Calculated properties

Crystal; Case; Functional; Remark; Segregation energy from an interstitial site in bulk TiSi2 (negative if bound) (mean per solute atom) [eV]
S at the asymmetric 82° grain boundary (-1 3 -2)/(-1 0 1) in C54 TiSi2; lowest arrangement found, 4.97 solute atoms per nm², with a the shortest axis and c the longest; RPBE; "not checked against measurements; the solute changed the boundary's structure; counted from an added atom in the bulk, though it's lower there on a host's site; a lower structure may exist"; -2.53